DFT results

Q: What does rSCAN give for CuO [P42/mmc] (-2.4% uniaxial strain along [100])?
A: The electronic density of states near the Fermi level (within about 0.2 eV) is 0.556 states/eV per atom and the avg. Fermi velocity v_F is 2.947 10⁵ m/s.

Task: estimate the MVS result for AlGa2Te3 [C2/m].
Answer: average electron effective mass 0.32 mₑ

Task: estimate the PBEsol result for Sr2CuInO3Te [P4/nmm].
Answer: lowest ω_opt(Γ) (< 0 if imaginary) -84.58 cm-1

Task: estimate the PBEsol result for Pd3InSnSe2 [R-3m].
Answer: electronic density of states near the Fermi level (within about 0.2 eV) 0.607 states/eV per atom, Voigt–Reuss–Hill shear modulus 20.62 GPa, Young's modulus (Voigt–Reuss–Hill average) 57.04 GPa, elastic stiffness constant C11 99.99 GPa, elastic stiffness constant C12 65.63 GPa and elastic stiffness constant C13 61.46 GPa

Q: What does PBEsol give for AlZn2Pt3 [Cmmm] (remark: without LO-TO splitting)?
A: The maximum zone-center phonon frequency (no LO-TO splitting) is 338 cm-1.

Task: estimate the HSE06 result for AuRbCsSb [P21/m].
Answer: calculated E_g (direct) 1.525 eV

Q: What does HSE06 give for Rb3NaAuICl2 [Pm]?
A: The calculated energy band gap is 3.52 eV.

Q: What does HSE06 give for BaSr2V2O8 [R3m]?
A: The highest Γ-point phonon frequency of the simulation cell is 937.3 cm-1.

Q: What does HSE06 give for VHfCS [P-6m2] (on the lattice of HfNbCS)?
A: The calculated energy band gap is 0.00 eV.

Task: estimate the WC result for BaSb [P-62m] (remark: doubtful: the gap is so narrow that the bands may be crossed or inverted).
Answer: calculated energy band gap 0.03 eV

Task: estimate the HSE06 result for Lu2O2Te [P-3m1].
Answer: calculated E_g (direct) 1.159 eV

Task: estimate the r2SCAN result for PtCuCaSi2 [I-4m2] (+2.4% biaxial strain in the (001) plane).
Answer: ε_zz (z normal to the (001) plane) -2.095 %